Compound  Symmetry  Theory  Remark  Highest zone-center phonon [cm-1]
DyNiSO₇H₃  Pnma  r2SCAN+U  without LO-TO splitting  3641
TaTiAlO₆  P4₂nm  r²SCAN  has imaginary modes; without LO-TO splitting  862
MoNb₉O₂₅  C2  r2SCAN+U  without LO-TO splitting  940
CoGeTeO₆  P-31c  r2SCAN+U  without LO-TO splitting  741
Mn₂AsO₆  P321  r2SCAN+U  has imaginary modes; without LO-TO splitting  727
PtZnLa₂O₆  R-3  r²SCAN  without LO-TO splitting  662
NaFeF₃ (sodium iron trifluoride)  Cmcm  r2SCAN+U  without LO-TO splitting  468
BiInNi₂Zr₂  I-42d  r²SCAN  without LO-TO splitting  221
PtYAs  P6₃/mmc  r²SCAN  without LO-TO splitting  217
SnZn₃F₈  Cm  r²SCAN  has imaginary modes; without LO-TO splitting  566
Hf₃Lu₄O₁₂  P-1  r²SCAN  without LO-TO splitting  742
NiFe₂P₃O₁₂  R-3c  r2SCAN+U  without LO-TO splitting  1058